harmonic transition-state theory on optB88-vdW//rev-vdW-DF2 run on the reaction Co(CO)3(NO)* → Co(CO)3* + NO* on Al/Co-terminated CoAl(110) precovered with 17.6 Co per nm², 0.91 nm² cell (remark: the same calculation in rev-vdW-DF2 missed its lab check on clean surfaces' barriers; it may split as it lands; no saddle was found on the path; may be too fast, as any rise to the separated fragments isn't counted) finished: log₁₀ of the forward rate constant k_f (s⁻¹) at 200 °C = 6.4, log₁₀ of the forward rate constant k_f (s⁻¹) at 300 °C = 7.9, log₁₀ of the forward rate constant k_f (s⁻¹) at 400 °C = 8.9
LAK on r2SCAN geometries run on a-InGaZnO (In:Ga:Zn = 2:1:2), In atom (bonded to 5 O; to 4 O without the defect; 3.53 Å from the defect) at an O vacancy holding one H (charge +1; as H on metal; the missing O was bonded to 2 In and 1 Zn; nearest metals In at 2.0 Å, Zn at 2.1 Å, In at 2.1 Å, Zn at 2.9 Å and Ga at 3.6 Å) (remark: such values missed their lab check, which had only other elements; a learned potential made the glass) finished: nuclear quadrupole interaction constant C_Q(¹¹⁵In) = 224 MHz
PBEsol at r2SCAN's lattice run on hexagonal GaN, complex of a S dopant on a N site and a Mn dopant on a Ga site, charge 0, Cs symmetry, local vibrational mode: the 3rd highest of 3, mainly a stretch of Mn-S, in a phonon gap (remark: its lab check passed, but had no case like this) finished: harmonic frequency = 383 cm-1
r2SCAN on HSE06 geometries run on Hf1 O4 Zr1 (Pc), Rh dopant on a Hf site, polar orthorhombic phase, Hf and Zr in alternate (001) planes, charge +1, spin 1, about C1 symmetry, nucleus: Zr with 7 O at 2.03 to 2.33 Å, 3.4 Å from the atom with the most spin finished: Voronoi atomic spin population ρ = 0.002 electrons
HSE06 on r2SCAN geometries run on amorphous In-Ga-Zn oxide (In:Ga:Zn = 2:1:1), O atom (bonded to 2 In and 1 Ga; 3.54 Å from the defect) at an O vacancy (charge 0; the missing O was bonded to 2 In, 1 Ga and 1 Zn; nearest metals Ga at 2.2 Å, Zn at 2.2 Å, In at 2.3 Å, In at 2.6 Å and In at 3.0 Å) (remark: such values missed their lab check; a learned potential made the glass; includes a lasting rearrangement of the glass) finished: electric quadrupole coupling constant C_Q of the O-17 nucleus = 3.52 MHz
harmonic transition-state theory on optB88-vdW//rev-vdW-DF2 run on the reaction AlH3(N(CH3)3)* → AlH2(N(CH3)3)* + H* on Rh(111) precovered with 6.0 Cl per nm², 1.01 nm² cell (remark: the same calculation in rev-vdW-DF2 missed its lab check on clean surfaces' barriers; an adsorbed state may be short-lived; it may split as it lands; the saddle has no imaginary mode on a rigid slab; the saddle is mainly another motion than the bond's breaking; may be too fast, as any rise to the separated fragments isn't counted) finished: log₁₀ of the forward rate constant k_f (s⁻¹) at 200 °C = 12.1, log₁₀ of the forward rate constant k_f (s⁻¹) at 300 °C = 12.2, log₁₀ of the forward rate constant k_f (s⁻¹) at 400 °C = 12.2
rev-vdW-DF2//r2SCAN+rVV10 run on H-terminated Ge(111) (one H per surface Ge atom), etch step F2(g) → F (on a further Ge) + F (on a further Ge), with the surface's Ge-H parted, and Ge-H and H-F formed (the first reaction of F2 near the Ge-Ge back bond of (*Ge)GeF3; once the site has reacted with 2 HF), 1.25 nm² slab model (remark: not checked against measurements) finished: reactant adsorption energy (negative if bound) = -0.09 eV, relative energy of the product (separated reactants = 0) = -4.91 eV
PBEsol ΔSCF on r2SCAN+rVV10 geometries run on hydroxylated wurtzite ZnO(0001) (5.6 bridging OH/nm²), surface Zn atom (bonded to 4 O, and to Cl of the adsorbate; 1.1 Å below the adsorbate-free surface's top heavy atom) beside intact adsorbed HfCl4, 0.92 nm⁻² coverage (remark: its lab check passed, but had no case like this; the slab has an unscreened polarization field; the slab's own field lowers the top's lines by roughly 0.2 eV against the substrate's; a bond of the surface opens) finished: zinc 2p3/2 core-electron binding energy shift (ΔCEBE) from the same level in the substrate = 0.26 eV
DFT-HSE06 run on O-vacancy defect near the interface of an amorphous HfO2 film on amorphous SiO2 (model #2), 1.0 Å into the a-HfO2 from interface 1 (remark: one site in one model; shallow levels aren't counted; a lower structure may be missing) finished: stable defect charge at E_F − E_V = 0, with E_V that of a-HfO2 = 2 e, q(E_F = E_CBM), a-HfO2 = 0.00 e
DFT-r2SCAN run on bcc Mo Σ11 (113)[1-10] symmetric tilt grain boundary containing Cr, solute on the most highly compressed Mo site, 0.99 nm² of boundary per solute atom (remark: this method missed its lab check) finished: E_seg vs. substitutional solute in bulk Mo (E_seg < 0: segregation favored) = -0.78 eV
RPBE on rescaled r2SCAN geometries run on MoSi2 (I4/mmm), cleavage through a sheet of Si on Mo sites in the (001) plane, C11b structure, 2.44 Si per nm² or 1 per 4 primitive cells of the plane, neutral cell, cut between atomic planes 1.33 Å apart, with Si outermost on both sides (remark: not checked against measurements) finished: change in relaxed work of separation per Si atom (bulk-to-surface segregation energy, negative if embrittling) = -2.65 eV, relative shift of the relaxed separation work from the pure-crystal value = -23.4 %, energy per unit cross-sectional area to cleave into two relaxed surfaces = 3.33 J/m²
HSE06 (partly with r2SCAN force constants) + T-matrix and Boltzmann transport run on corundum (Al2O3), Pt dopant on an Al site, off-centre Pt configuration, q = -3, n_def = 1 × 10^20 cm^-3, phonon–electron scattering omitted, directional avg. (remark: the same calculation in r2SCAN missed its lab check on dopants that give free carriers; may not be converged in the phonon mesh) finished: κ_lat at 300 K with the defects modeled as pure mass disorder = 26.4 W/(m K)
binary-encounter-Bethe (BEB) theory on G0W0 levels//ωB97X-D3(BJ) run on gaseous WCpH, name: (cyclopentadienyl)hydridotungsten (remark: not checked against measurements) finished: total electron ionization cross section at 8 eV = 0.698 Å², total electron ionization cross section at 10 eV = 1.86 Å², total electron ionization cross section at 12 eV = 3.59 Å², total electron ionization cross section at 15 eV = 6.18 Å², total electron ionization cross section at 20 eV = 10.3 Å², total electron ionization cross section at 30 eV = 15.8 Å²
rev-vdW-DF2 run on SiH3CH3* dissociation to CH3* and SiH3* on the Si-terminated NbSi2(10-12) surface at a precoverage of 9.1 Cl nm⁻², lateral cell area: 1.53 nm² (remark: this method missed its lab check on clean surfaces' barriers; the layer has a lower arrangement that the search missed; the surface itself rearranges; the layer rearranges into a lower form than its reference; the search may have missed a lower arrangement of the layer; may include a further rebuilding of the surface; only an estimate, as no saddle converged) finished: TS energy vs. gas-phase reactant = 1.05 eV
DFT-r2SCAN run on threefold-coordinated As with a dangling bond, bonded to one As, one Ga and one In, near the interface of Al2O3 on the As-terminated In0.5Ga0.5As(001) surface, 1.4 Å into the In0.5Ga0.5As from interface 2, the lower As-terminated (001) face of In0.5Ga0.5As against Al2O3, total charge 0, reaction: among the atoms of As• + H2S, a step that forms As-S (remark: one path at one site in one model; not checked against measurements) finished: final-state energy, E_FS, with the bare neutral dangling bond and H2S in the gas phase as the energy zero = -0.50 eV
DFT-r2SCAN run on Ni1 Si2 (Fm-3m), H interstitial, P_H2 = 1 bar, solid solution only, compounds not considered (remark: not checked against measurements) finished: base-10 logarithm of the solid solubility of hydrogen at 100 °C in atoms per matrix atom = -26.6, base-10 logarithm of the solid solubility of hydrogen at 400 °C in atoms per matrix atom = -16.2, base-10 logarithm of the solid solubility of hydrogen at 800 °C in atoms per matrix atom = -11.1
rev-vdW-DF2 run on β-Ga2O3, clean (010) surface, ordered monolayer of the sulfonic acid C8H18O3S (R-SO3H → RSO3* + H*, R = octyl, H* on a surface anion), molecules packed at 4.37 per nm², 3 to a cell (remark: this kind of calculation missed its lab check) finished: adlayer thickness from the outermost atom of the uncoated surface to that of the adsorbates, disregarding hydrogen = 10.8 Å
B3LYP-D4/C-PCM run on earliest intermediate in the cleavage of the Si-Ge bond joining SiH(GeH3)2 to GeH3 (a SiGe cluster model) by aqueous HF2⁻ accompanied by NH4⁺, 3 further explicit waters, etchant at 1 mol/L, its parts already together, associative path; at this point: adduct finished: Si(central)–Ge(leaving) bond length = 2.552 Å, new Si–F bond length = 1.871 Å, ∠(new bond, bond to LG) = 175 deg
HSE06 on r2SCAN geometries run on diamond (Fd-3m) with As on 1.56% of the C sites (2.8×10²¹ cm⁻³), periodic array of neutral dopants, at the undoped r2SCAN lattice, no spin-orbit coupling (remark: not checked against measurements) finished: E_F relative to the CB edge (undoped host, rigid bands, equal number of added electrons) = 0.431 eV, density of states at the Fermi energy for a rigid-band model of the pristine host with equal electron density = 1e+22 per eV per cm³
DFT (LDA) run on planar-constrained hexagonal h-ZnO with 25% of the cations replaced by Be, in-plane cell vectors of the wurtzite phase's (0001) plane scaled by -3% biaxial strain, one special quasi-random Zn36Be12O48 cell (remark: not checked against measurements) finished: total energy difference with respect to the wurtzite-phase film = 316.3 meV per formula unit
harmonic transition-state theory on r2SCAN+rVV10//rev-vdW-DF2 run on reaction Zr(C2H5)CpCl2* + H* → ZrCpCl2* + C2H6* on Al-terminated D023-ZrAl3(110) (remark: the same calculation in rev-vdW-DF2 missed its lab check on barriers; the barrier may be far too high, as the path may not begin at the reactant's lowest pose; the path may not begin at the reactant's pose) finished: base-10 logarithm of the per-site reverse rate constant in s⁻¹ at 300 °C and unit coverages = -1.4
DFT-r2SCAN run on MgO (Fm-3m), Pt migration by the interstitial mechanism, path: the lowest for long-range travel, charge 0 (remark: not checked against measurements) finished: lowest principal component of the activation elastic dipole tensor, transition state minus the orientation average of the ground state (positive if the crystal expands) = -5.0 eV, intermediate principal value of the saddle-point elastic dipole tensor relative to the orientation-averaged ground state (positive = expansive) = 0.4 eV, maximum eigenvalue of the elastic dipole difference P_saddle − ⟨P_gs⟩, with ⟨ ⟩ the average over orientations (positive = expansive) = 5.9 eV
B3LYP-D4/C-PCM run on second transition state in the aqueous cleavage of the Si-C bond of Si(OH)F2-CH3 (a cluster model of a low-k organosilicate) by F⁻ with NH4⁺, 3 further explicit waters, etchant at 1 mol/L, its parts already together, associative path; at this point: Si-O forms and 2 H transfers finished: Si(central)–C(leaving) bond length = 1.918 Å, magnitude of the imaginary vibrational frequency = 254 cm-1, length of the partially formed Si-O bond = 1.822 Å, forming bond–leaving group bond angle = 94 deg
r2SCAN with HSE06 band edges run on CaF2 (Fm-3m), interstitial Ag (remark: a lower state may be missing; less sure for a partly filled d or f shell; an unsure finite-size correction; the carriers may be the host's own; a charge may not be stable; the host's gap may be too narrow) finished: (+1/+2) CTL above the VBM = 1.57 eV, (+1/+2) CTL below the CBM = 7.88 eV
r2SCAN-D4/SMD//B3LYP-D4 run on the aqueous cleavage of the Si-Si bond of Si(SiH3)2F-SiH3 (a cluster model of silicon) by water (helped by H3PO4), 3 further explicit waters, etchant at 1 mol/L, associative path (remark: this method missed its lab check) finished: Gibbs free energy of activation ΔG‡ at 25 °C for the greatest climb from the reactants or any previously reached minimum = 107.8 kJ mol⁻¹, log10 of the Eyring rate constant per bond (s⁻¹) at 25 °C and 1 M etchant = -6.1
r2SCAN+rVV10 run on α-cristobalite SiO2(101) surface with 4.9 single silanol groups per nm², band of the antisymmetric Si-O stretch of O bonded to La and two Si (mixed with the Si-O stretch of O bonded to La and Si; one mode per cell) at the reacting site before the step La-O-H* + Hf(NMe2)4 → La-O-Hf(NMe2)3* + HNMe2 (earlier: LaCp3 binds at O-H and loses Cp as CpH, then H2O replaces the grafted group's Cp with OH, releasing CpH (twice)), A_cell = 1.6 nm² (remark: not checked against measurements; other bonds also changed, which the equation doesn't show) finished: infrared intensity per cell for polarization perpendicular to the surface = 330 km/mol
TASK on r2SCAN geometries run on B-doped GaP (F-43m, 7.7×10²⁰ cm⁻³, 3.12% of Ga sites substituted), periodic dopants in charge state q = 0, undoped lattice parameters from r2SCAN, w/o SOC (remark: not checked against measurements) finished: energy of the L-point electron valley measured from the conduction-band edge, without doping = 0.232 eV, doping-induced change in the conduction valley offset E_L − E_c = -0.019 eV, position of the Γ conduction-band minimum relative to E_c before doping = 0.797 eV, change with doping in the energy of the zone-centre valley relative to the conduction band edge = -0.002 eV
HSE06 on r2SCAN geometries run on a-InGaZnO (In:Ga:Zn = 1:3:2), Zn atom (neighbours O at 1.97, 2.02 and 2.12 Å; H at 1.61 Å; nearest metal Ga at 2.86 Å; 1.61 Å from the defect) at an O vacancy holding two H (charge 0; as two H on metals; the missing O was bonded to 1 Ga and 3 Zn; nearest metals Zn at 1.7 Å, Zn at 2.0 Å, Ga at 2.3 Å, Zn at 2.9 Å and Ga at 3.2 Å) (remark: such values missed their lab check; a learned potential made the glass; the sign means little, as η is near 1) finished: C_Q (e²qQ/h) of ⁶⁷Zn = -22.6 MHz, quadrupolar asymmetry = 0.93
LAK with a full core hole on r2SCAN geometries run on amorphous In-Ga-Zn oxide (In:Ga:Zn = 1:2:1), O atom (neighbours Ga at 1.84 Å (which has 4 O), Ga at 1.88 Å (5 O), In at 2.18 Å (5 O)), defect-free, quenched sample 5, 1 eV broadening, energy scale calibrated to ZnO's measured peak (remark: not checked against measurements; a learned potential made the glass) finished: cross section at the 1st of 4 maxima in the O K-edge NEXAFS spectrum = 0.80 Mb, σ_abs at O K-edge peak 2 of 4 = 0.86 Mb, absolute height of the 3rd of 4 oxygen K-edge absorption peaks = 0.92 Mb, σ_abs at the 4th of 4 O K-edge maxima = 0.41 Mb
HSE06-D3//r2SCAN+rVV10 run on AlN(10-10) with one OH on each top Al and one H on each top N, with adsorbed WF6, coverage 1.08 per nm², reacted: WOF6 (with O from the surface, on Al) (remark: not checked against measurements; the surface is metastable, as it has a lower form; other products may be lower) finished: reactive chemisorption energy, gas-phase reference (negative = exothermic) = -1.47 eV
HSE06 ΔSCF on r2SCAN geometries run on rhombohedral perovskite LaAlO3, complex of a vacant La site and a F dopant on an O site, charge -2, atom: O with 2 Al at 1.86 to 1.87 Å and 3 La at 2.53 to 2.66 Å, 2.7 Å from the defect (remark: such values missed their lab check) finished: O 1s binding energy shift with respect to the pristine bulk = -0.47 eV
DFT-HSE06 run on stibnite Sb2S3, P interstitial (remark: a lower state may be missing; a charge may not be stable; this method missed its lab check) finished: lowest stable charge state = -3 e